Computed values

When Ni2FeSe4 (C2/m) is calculated with DFT (r2SCAN), the vibrational Helmholtz free energy at 50 K is 28 meV per atom, the vibrational Helmholtz free energy at 100 K is 24 meV per atom, the vibrational Helmholtz free energy at 200 K is 4 meV per atom, the vibrational Helmholtz free energy at 298 K is -28 meV per atom, the vibrational Helmholtz free energy at 600 K is -167 meV per atom and the vibrational Helmholtz free energy at 1000 K is -411 meV per atom.

We ran DFT (r2SCAN) on BaCa2MgSi2O8 (P-3) and found that its vibrational Helmholtz free energy at 50 K is 76 meV per atom, its vibrational Helmholtz free energy at 100 K is 74 meV per atom, its vibrational Helmholtz free energy at 200 K is 65 meV per atom, its vibrational Helmholtz free energy at 298 K is 50 meV per atom, its vibrational Helmholtz free energy at 600 K is -33 meV per atom and its vibrational Helmholtz free energy at 1000 K is -197 meV per atom.

When Sr2RuH6 (Fm-3m) is calculated with DFT (r2SCAN), the vibrational Helmholtz free energy at 50 K is 138 meV per atom, the vibrational Helmholtz free energy at 100 K is 137 meV per atom, the vibrational Helmholtz free energy at 200 K is 129 meV per atom, the vibrational Helmholtz free energy at 298 K is 116 meV per atom, the vibrational Helmholtz free energy at 600 K is 54 meV per atom and the vibrational Helmholtz free energy at 1000 K is -73 meV per atom.

We ran r2SCAN+U on YFeTeO6 (P-31c) and found that its vibrational Helmholtz free energy at 50 K is 71 meV per atom, its vibrational Helmholtz free energy at 100 K is 69 meV per atom, its vibrational Helmholtz free energy at 200 K is 62 meV per atom, its vibrational Helmholtz free energy at 298 K is 47 meV per atom, its vibrational Helmholtz free energy at 600 K is -34 meV per atom and its vibrational Helmholtz free energy at 1000 K is -195 meV per atom.

When Gd5In3O (I4/mcm) is calculated with DFT (r2SCAN), the vibrational Helmholtz free energy at 50 K is 21 meV per atom, the vibrational Helmholtz free energy at 100 K is 14 meV per atom, the vibrational Helmholtz free energy at 200 K is -14 meV per atom, the vibrational Helmholtz free energy at 298 K is -54 meV per atom, the vibrational Helmholtz free energy at 600 K is -219 meV per atom and the vibrational Helmholtz free energy at 1000 K is -499 meV per atom.

We ran r2SCAN+U on BaMnF4 (Cmc21) and found that its vibrational Helmholtz free energy at 50 K is 38 meV per atom, its vibrational Helmholtz free energy at 100 K is 35 meV per atom, its vibrational Helmholtz free energy at 200 K is 18 meV per atom, its vibrational Helmholtz free energy at 298 K is -9 meV per atom, its vibrational Helmholtz free energy at 600 K is -133 meV per atom and its vibrational Helmholtz free energy at 1000 K is -355 meV per atom.

When ScNiGe (Pnma) is calculated with DFT (r2SCAN), the vibrational Helmholtz free energy at 50 K is 34 meV per atom, the vibrational Helmholtz free energy at 100 K is 31 meV per atom, the vibrational Helmholtz free energy at 200 K is 16 meV per atom, the vibrational Helmholtz free energy at 298 K is -11 meV per atom, the vibrational Helmholtz free energy at 600 K is -135 meV per atom and the vibrational Helmholtz free energy at 1000 K is -358 meV per atom.

We ran DFT (r2SCAN) on KNd(SO4)2 (P-1) and found that its vibrational Helmholtz free energy at 50 K is 88 meV per atom, its vibrational Helmholtz free energy at 100 K is 86 meV per atom, its vibrational Helmholtz free energy at 200 K is 76 meV per atom, its vibrational Helmholtz free energy at 298 K is 59 meV per atom, its vibrational Helmholtz free energy at 600 K is -24 meV per atom and its vibrational Helmholtz free energy at 1000 K is -186 meV per atom.